DFT results

## m-zirconia, vanadium substitutional on Zr, charge 0, spin 1/2, about C1 symmetry, nucleus: Zr with 7 O at 2.07 to 2.28 Å, 3.31 Å from the atom with the most spin
PBEsol on HSE06 geometries results
remark: hardly checked against measurements for such a metal; the isotropic part is numerically unsure by about 3 MHz; the isotropic part lacks core polarization
⁹¹Zr isotropic hyperfine coupling constant: -8.06 MHz

## HZO (HfZrO4) [Pc, No. 7], point defect Rh_Hf, polar orthorhombic phase, Hf and Zr in alternate (001) planes, charge 0, spin 1/2, about C1 symmetry, nucleus: Zr with 7 O at 2.06 to 2.29 Å, 3.62 Å from the atom with the most spin
PBEsol on HSE06 geometries results
remark: hardly checked against measurements for such a metal; the isotropic part is numerically unsure by about 3 MHz; the isotropic part lacks core polarization
⁹¹Zr isotropic hyperfine coupling constant: -12.7 MHz

## alpha-quartz SiO2 [P3221], Ga on Si's site next to Zr on Si's site, charge 0, spin 1/2, about C1 symmetry, nucleus: Zr with 4 O at 1.90 to 2.05 Å, part of the defect, 2.05 Å from the atom with the most spin
DD-PBE0 on HSE06 geometries results
remark: HSE06, which gave the structure, may spread the hole too far; the isotropic part is numerically unsure by about 3 MHz; the isotropic part lacks core polarization
⁹¹Zr isotropic hyperfine coupling constant: 18.2 MHz